Simulation summary

aqueous hydrolysis of the Si-N bond of Si(NHSiH₃)₂F-NHSiH₃ (Si3N4 cluster model) assisted by F⁻, explicit solvation by 3 further H2O, 1 mol dm⁻³ etchant, by an associative mechanism
functional: PBE0-D3(BJ)/SMD//B3LYP-D4
remark: this method missed its lab check; the change with temperature is unreliable; ωB97M-V's Si-N barriers are far below those from measured etch rates
log10 of the Eyring rate constant per bond (s⁻¹) at 80 °C and 1 M etchant: 1.4

TiCl4 adsorbed on bare GaN(10-10), coverage 1.01 per nm², intact
functional: r²SCAN+rVV10
remark: partly dissociated, with a bond stretched by over 18%
substrate deformation energy E_def,sub: 2.62 eV
distortion energy of the adsorbate, E_dist,ads: 5.71 eV
ΔE_int of the deformed adsorbate and slab: -11.84 eV
non-local van der Waals contribution to the adsorption energy: -0.65 eV
change in zero-point energy upon adsorption: 0.03 eV
ω_max of the adsorbate (harmonic): 348 cm⁻¹